First-principles data

When an O atom (bonded to 1 In, 2 Ga and 1 Zn; 3.33 Å from the defect) at interstitial H (charge -1; as a hydroxyl; nearest metals Ga at 2.4 Å, In at 2.5 Å, In at 2.8 Å, In at 3.2 Å and Zn at 3.3 Å) in a-InGaZnO$_4$ (cooling rate 3 K/ps) is calculated with HSE06 on r2SCAN geometries (remark: such values missed their lab check; a learned potential made the glass; it may ionize in a larger cell; metals trap two of the electrons, and in HSE06 such forms are almost never as stable as charge +1; includes a lasting rearrangement of the glass), the ¹⁷O quadrupole coupling constant (C_Q) is -1.50 MHz.